Calculated properties

c-indium sesquioxide, N substituting for O next to an In vacancy (NO–VIn), charge 0, spin 1, on the In site with 6 O at a mean 2.19 Å, about C1 symmetry, nucleus: In with 5 O at 2.10 to 2.20 Å and 1 N at 2.54 Å, 2.54 Å from the atom with the most spin by PBEsol on HSE06 geometries => quadrupole coupling eQVzz/h of ¹¹⁵In 254 MHz, net spin on the atom (in its Voronoi cell) 0.035 electrons
the gas-phase protolysis RhCl(CO)2 + CH3CH2OH → Rh(CH3CH2O)(CO)2 + HCl by transition-state theory with Eckart tunneling on PBE0-D3(BJ)//ωB97X-D3(BJ) (remark: the same calculation in ωB97M-V missed its lab check on rates) => log10 of the rate constant in cm³ molecule⁻¹ s⁻¹ (100 °C, high-pressure limit) -19.7, log10 of the rate constant in cm³ molecule⁻¹ s⁻¹ (200 °C, high-pressure limit) -18.7, log10 of the rate constant in cm³ molecule⁻¹ s⁻¹ (300 °C, high-pressure limit) -18.1, log10 of the rate constant in cm³ molecule⁻¹ s⁻¹ (400 °C, high-pressure limit) -17.7
CH3CH* fragmentation step giving CH3* + CH* on an Rh(100) slab by r2SCAN+rVV10//rev-vdW-DF2 (remark: the same calculation in rev-vdW-DF2 missed its lab check) => activation barrier from the adsorbed reactant 0.98 eV
bare Al(100) following bromine adsorption, 3.1 × 10¹⁴ cm⁻² Br added, reaction Br(g) → Br(surface), 1.27 nm² cell by RPBE//r2SCAN+rVV10 (remark: r2SCAN+rVV10 missed its lab check; a rebuilt layer, which a real surface needn't reach) => mean reaction energy (from zero up to this coverage) -2.73 eV
hydroxylated cubic bixbyite Y2O3(111) with 3.1 bridging OH groups per nm², reaction O-H* + InMe3 → O-InMe2* + CH4 (first ligand exchange), 1.94 nm² cell by RPBE//r2SCAN+rVV10 (remark: r2SCAN+rVV10 missed its lab check on barriers) => activation barrier (from the adsorbed state) 0.93 eV, transition-state energy (relative to the separated reactants) 0.51 eV, reverse barrier (from the adsorbed products) 1.29 eV
amorphous SiO2 with a surface OH density of 4.1 nm⁻², surface O atom (bonded to Si, and to Al of the adsorbate; 0.7 Å below the adsorbate-free surface's top heavy atom; one of 2 alike) beside the adsorbed product of the step O-H* + (O)2AlMe* → (O)3Al* + CH4 (earlier: AlMe3 monomer binds at O-H and loses Me as CH4, then the grafted group loses Me as CH4 to another O-H), coverage 0.69 per nm² by HSE06 ΔSCF on r2SCAN+rVV10 geometries (remark: its lab check passed, but had no case like this; one small patch, and a learned potential made the glass; the surface is metastable, as it has a lower form; the product may have lower forms) => core-level O 1s binding energy (from the vacuum level of the adsorbate-free surface, calibrated to one measured line) 537.95 eV, core-level O 1s binding-energy shift (relative to the substrate's own line) -0.22 eV
reaction Ni(Me-amd)2(g) + 8 H2O(g) → Ni(s) + 4 CO2(g) + 4 HCN(g) + 15 H2(g), Me-amd: N,N'-dimethylacetamidinate by r2SCAN+rVV10//rev-vdW-DF2 (remark: this method missed its lab check, putting depositions too far uphill) => electronic reaction energy 11.95 eV, reaction free energy with each gas at 1 bar (200 °C) 0.67 eV, reaction free energy with each gas at 1 bar (300 °C) -1.04 eV, reaction free energy with each gas at 1 bar (400 °C) -2.78 eV
amorphous oxide of In and Zn in the atomic ratio 5:1, O atom (bonded to 4 In; 1.77 Å from the defect) at interstitial H (charge -1; as a hydroxyl; nearest metals Zn at 2.5 Å, In at 2.6 Å, In at 2.6 Å, In at 2.7 Å and In at 3.1 Å) by LAK on r2SCAN geometries (remark: such values missed their lab check; a learned potential made the glass; it may ionize in a larger cell; metals trap two of the electrons, and in HSE06 such forms are almost never as stable as charge +1; includes a lasting rearrangement of the glass) => quadrupole coupling C_Q of ¹⁷O -2.71 MHz
gaseous B(vinyl)2, name: divinylboron by G0W0@ωB97X-D3(BJ)//ωB97X-D3(BJ) (remark: not checked against measurements) => binding energy of occupied level 7 (counted from the highest, with levels of like energy grouped) 13.1 eV, binding energy of occupied level 8 (counted from the highest, with levels of like energy grouped) 14.7 eV, binding energy of occupied level 9 (counted from the highest, with levels of like energy grouped) 14.9 eV, binding energy of occupied level 10 (counted from the highest, with levels of like energy grouped) 16.0 eV, binding energy of occupied level 11 (counted from the highest, with levels of like energy grouped) 16.4 eV, binding energy of occupied level 12 (counted from the highest, with levels of like energy grouped) 19.5 eV
the reaction SiBr3CH3* → SiBr3* + CH3* on Mo/Si-terminated tetragonal MoSi2(110) by rev-vdW-DF2 (remark: not checked against measurements) => reaction energy (each species adsorbed separately) 0.46 eV
Cl adsorbed on clean AlN(10-10), coverage 8.6 nm⁻², reaction Cl(g) → Cl(surface), 0.93 nm² cell by rev-vdW-DF2//r2SCAN+rVV10 (remark: not checked against measurements; a rebuilt layer, which a real surface needn't reach) => mean reaction energy (from zero up to this coverage) -3.22 eV
elementary step SiH2Cl2* → SiHCl2* + H* on NiSi(111) (Ni/Si termination, PF3 precoverage 2.6 nm⁻²), 1.16 nm² cell by RPBE//rev-vdW-DF2 (remark: the barrier may be too high, as the path starts above the reactants' lowest state; the layer rearranges into a higher form than its reference, and a lower one may exist; the reactant is unbound in this method, so this means little) => activation barrier from the adsorbed reactant 1.12 eV
neutral aqueous hydrolysis of Si(OH)3-F at the Si–F bond, 4 further explicit waters, in pure water, associative path by DLPNO-CCSD(T)/CBS//B3LYP-D4 plus ωB97M-V/SMD solvation (remark: this method missed its lab check) => Gibbs energy of the reactant complex relative to the separated reactants (25 °C) 12.3 kJ/mol, Gibbs energy of the first transition state relative to the separated reactants (Si-O forms, 25 °C) 44.6 kJ/mol, Gibbs energy of the first intermediate relative to the separated reactants (adduct, 25 °C) 36.1 kJ/mol, Gibbs energy of the second intermediate relative to the separated reactants (adduct, 25 °C) 57.9 kJ/mol, Gibbs energy of the third transition state relative to the separated reactants (Si-F breaks, 25 °C) 88.7 kJ/mol, Gibbs energy of the product complex relative to the separated reactants (25 °C) 37.8 kJ/mol
SiH on Ti5Si3(0001) with mixed Si/Ti termination, 1.44 nm² cell by r2SCAN+rVV10//rev-vdW-DF2 (remark: not checked against measurements; run without spin, with rev-vdW-DF2's change with spin added; the program warned about an electronic state) => mean formation energy per adsorbate (0.7 per nm², against SiH4(g) and H2(g)) -0.85 eV, mean formation energy per adsorbate (4.2 per nm², against SiH4(g) and H2(g)) -0.79 eV, mean formation energy per adsorbate (13.9 per nm², against SiH4(g) and H2(g)) -0.38 eV
HfO2 in the orthorhombic Pbcn structure with 6.25% Al and 6.25% V substitution on the cation sublattice, stress-free, one quasi-random Hf28Al2V2O64 cell by r2SCAN+rVV10 => effective coordination number of Al 5.7, mean bond length of Al 1.936 Å, effective coordination number of Hf 5.8, mean bond length of Hf 2.074 Å, effective coordination number of V 4.9, mean bond length of V 1.840 Å
lanthanum on the aluminum site near the interface of a-Al2O3 on a-InGaZnO4, 0.7 Å into the amorphous InGaZnO4 from interface 2, at a site bonded to 4 O by r²SCAN (remark: one site in one model; shallow levels aren't counted; includes a wider rearrangement of the stack) => stable charge across the gap of amorphous InGaZnO4 0.00 e